ScNbO4 (C2/m) by DFT (PBEsol) (remark: without LO-TO splitting) → top zone-centre optical mode 854 1/cm
NbPt3 (Pm-3m), -0.5% biaxial strain in the (001) plane by DFT (PBEsol) (remark: without LO-TO splitting) → top zone-centre optical mode 172 1/cm
Sc$_2$TlO$_4$F (No. 12) by SevenNet-0 (machine-learned potential) (remark: without LO-TO splitting) → top zone-centre optical mode 572 1/cm
V$_2$WIn (No. 123), fixed Ti$_2$WIn cell by HISS (remark: doubtful; without LO-TO splitting) → top zone-centre optical mode 296 1/cm
BaLaF5 (C2/c) by hybrid DFT (HSE06) (remark: without LO-TO splitting) → top zone-centre optical mode 418 1/cm
AgSc$_2$In (No. 123), fixed MgSc$_2$In cell by DFT (r2SCAN) (remark: without LO-TO splitting) → top zone-centre optical mode 217 1/cm
MgY2SnN4 (I-42m) by DFT (r2SCAN) (remark: without LO-TO splitting) → top zone-centre optical mode 612 1/cm
HgZn3S2Se2 (Pm), +3% uniaxial strain along [100] by DFT (PBEsol) (remark: without LO-TO splitting) → top zone-centre optical mode 312 1/cm
CaPb$_2$SnTe$_4$ (No. 123), -1.2% biaxial strain parallel to (001) by DFT (r2SCAN) (remark: without LO-TO splitting) → top zone-centre optical mode 161 1/cm
RbBe$_4$As$_3$ (No. 123) by DFT (PBEsol) (remark: without LO-TO splitting) → top zone-centre optical mode 553 1/cm
FeAgO$_4$ (No. 82), fixed RuAgO$_4$ cell by MACE-MPA-0 (machine-learned potential) (remark: without LO-TO splitting) → top zone-centre optical mode 490 1/cm
LaHgHfSb3 (P21/m) by DFT (r2SCAN) (remark: without LO-TO splitting) → top zone-centre optical mode 159 1/cm
ZrWS$_2$Te$_2$ (No. 156) by rev-vdW-DF2 (remark: without LO-TO splitting) → top zone-centre optical mode 363 1/cm
Cu2Al (I4/mmm), on the lattice of Au2Al by SevenNet-0 (machine-learned potential) (remark: without LO-TO splitting) → top zone-centre optical mode 118 1/cm
ordered Ir$_2$Ge$_{0.5}$Si$_{0.5}$ (No. 99) by hybrid DFT (HSE06) (remark: without LO-TO splitting) → top zone-centre optical mode 492 1/cm
manganese(II) niobate (MnNb$_2$O$_6$) (No. 12) by hybrid DFT (HSE06) (remark: without LO-TO splitting) → top zone-centre optical mode 880 1/cm
ordered In$_{0.75}$Ga$_{0.25}$As$_{0.5}$P$_{0.5}$ (No. 25) by DFT (PBEsol) (remark: without LO-TO splitting) → top zone-centre optical mode 329 1/cm
BaPdInSi2 (I4mm) by SevenNet-l3i5 (machine-learned potential) (remark: without LO-TO splitting) → top zone-centre optical mode 253 1/cm
Sc3SiC (Pm-3m) by MACE-MPA-0 (machine-learned potential) (remark: without LO-TO splitting) → top zone-centre optical mode 429 1/cm
cubic BaOsO$_3$, pressurized to 8 GPa by CHGNet 0.3.0 (machine-learned potential) (remark: without LO-TO splitting) → top zone-centre optical mode 560 1/cm
YScSi (No. 139) by DFT (r2SCAN) (remark: without LO-TO splitting) → top zone-centre optical mode 283 1/cm
Ca$_2$RhCuGa (No. 44), pressurized to 0.5 GPa by DFT (PBEsol) (remark: without LO-TO splitting) → top zone-centre optical mode 236 1/cm
AlB$_2$P$_3$ (No. 156), fixed AlB$_2$As$_3$ cell by DFT (r2SCAN) (remark: without LO-TO splitting) → top zone-centre optical mode 676 1/cm
ThTeF$_2$ (No. 59) by hybrid DFT (HSE06) (remark: without LO-TO splitting) → top zone-centre optical mode 384 1/cm
Ti$_3$O (No. 63) by DFT (r2SCAN) (remark: without LO-TO splitting) → top zone-centre optical mode 493 1/cm
laitakarite (Bi$_4$Se$_3$) (No. 166), -4.5% axial strain along [1$\bar{1}$00] at fixed cross-section by rVV10 (remark: without LO-TO splitting) → top zone-centre optical mode 161 1/cm
TaNi$_5$ (No. 189), fixed VNi$_5$ cell by DFT (PBEsol) (remark: without LO-TO splitting) → top zone-centre optical mode 338 1/cm
Ag$_2$TeI$_6$ (No. 148) by DFT (LDA) (remark: without LO-TO splitting) → top zone-centre optical mode 152 1/cm
ordered Cd$_{0.4}$Zn$_{0.6}$Se (No. 160), fixed Mg$_2$Zn$_3$Se$_5$ cell by DFT (r2SCAN) (remark: without LO-TO splitting) → top zone-centre optical mode 247 1/cm
PNS (No. 145) by r2SCAN+D4 (remark: without LO-TO splitting) → top zone-centre optical mode 1212 1/cm
CdAt$_2$ (No. 166), pressurized to 1 GPa by rVV10 (remark: without LO-TO splitting) → top zone-centre optical mode 118 1/cm
TiRhAg2Al8 (P422) by DFT (PBEsol) (remark: without LO-TO splitting) → top zone-centre optical mode 347 1/cm